Simulation summary

bare CoSi2(111), ending in a Si-Co-Si trilayer, surface Si atom (bonded to 3 Co and Si, and to F of the adsorbate; level with the adsorbate-free surface's top heavy atom) beside reacted MoF6 (split into F4Mo (on Co and Si) and 2 × F (on Si)), coverage 0.91 per nm²
functional: PBEsol ΔSCF on r²SCAN+rVV10 geometries
remark: its lab check passed, but had no case like this; other products may be lower
BE(Si 2p3/2) relative to the Fermi edge with single-line experimental calibration: 100.09 eV
Si 2p3/2 CLS relative to the substrate component: 0.51 eV

Ir(111) surface with a 1/4 ML (2×2) oxygen overlayer in fcc hollow sites, reacted HCl (split into Cl (on Ir) and H (on Ir)), adsorbed at an areal density of 0.98/nm²
functional: r²SCAN on r²SCAN+rVV10 geometries
remark: other products may be lower
WF after adsorption: 6.05 eV

SiCl3N(CH3)2* on Si-terminated t-MoSi2(112)
functional: RPBE//rev-vdW-DF2
remark: the same calculation in rev-vdW-DF2 missed its lab check
ΔE_ads (negative for stable adsorption): 0.36 eV
formation energy referenced to gas-phase CH4, NH3, SiH4, HCl and H2: 0.17 eV

clean Cu(111), etch step SF6(g) → F (on 2 Cu) + F (on 3 Cu) + SF4 (on 1 Cu), where the SF4 is held only through its F, with no bond from its S to the surface (SF6 breaking its S-F bond), lateral cell area of 0.88 nm²
functional: r²SCAN+rVV10
remark: not checked against measurements; a structure isn't fully relaxed
barrier height measured from the adsorbed state: 0.50 eV
transition-state energy relative to the separated reactants: 0.23 eV
activation energy of the reverse reaction: 2.33 eV
maximum energy climb along the reaction path, from any state to a later one: 0.50 eV

AlH2(CH3CH(CH3)O) adsorbed on Al-terminated Al3Ti(110)
functional: detailed balance with unit sticking on r²SCAN+rVV10//rev-vdW-DF2
remark: the same calculation in rev-vdW-DF2 missed its lab check on binding energies
log10(k_des/s⁻¹) at 200 °C: -9.2
log10(k_des/s⁻¹) at 300 °C: -4.4
log10(k_des/s⁻¹) at 400 °C: -1.1

reaction Rh(C2H4)(Cp)* → Rh(Cp)* + C2H4* on Al/Rh-terminated RhAl(110)
functional: rev-vdW-DF2
remark: this method puts whole depositions too far uphill
reaction energy at infinite separation of the adsorbed species: -0.48 eV

CO2 dissociation to CO + O on Mo(110) with 10.7 preadsorbed CO per nm², simulation cell of 1.12 nm² in the surface plane
functional: rev-vdW-DF2
remark: this method missed its lab check on clean surfaces' barriers; the saddle is mainly another motion than the bond's breaking; it binds differently on the clean surface
difference in gas-referenced transition-state energy between the covered and clean surfaces (covered − clean): 1.48 eV

OH- and H-passivated Si(100)-2×1 (one of each per dimer, OH lining one side of the row and H the other), F atom (bonded to Hf; one of 4 alike) of intact adsorbed HfF4, adsorbed at an areal density of 0.85/nm²
functional: PBEsol ΔSCF on r²SCAN+rVV10 geometries
remark: not checked against measurements
F 1s core-electron binding energy shift (ΔCEBE) relative to F bound to Hf in an isolated HfF4 molecule: -3.21 eV

surface reaction SiH3SiH2SiH2* → SiH3SiH2* + SiH2* on the Si termination of TiSi(210) indexed with b < c < a
functional: harmonic transition-state theory on RPBE//rev-vdW-DF2
base-10 logarithm of the per-site reverse rate constant in s⁻¹ at 300 °C and unit coverages: 5.3

loss of one I atom from adsorbed AlCl2I to the surface, forming AlCl2* and I*, on Al-terminated Al3Ta(110)
functional: optB88-vdW//rev-vdW-DF2
remark: the same calculation in rev-vdW-DF2 missed its lab check
reaction barrier measured from the adsorbed reactant: 0.42 eV
E_a,app (from the gas-phase reactant): -2.00 eV

surface reaction H2O* + Cl* → HCl* + OH* on the Si-terminated Mo3Si(110) surface
functional: rev-vdW-DF2
remark: not checked against measurements
reaction energy at infinite separation of the adsorbed species: 0.59 eV

layered hexagonal AlN constrained to remain unbuckled with B/(total cations) = 25% and the dopants filling entire cation rows along the c direction, fully relaxed Al36B12N48 supercell
functional: DFT (LDA)
remark: not checked against measurements
a lattice parameter: 3.175 Å
unit-cell edge c: 4.056 Å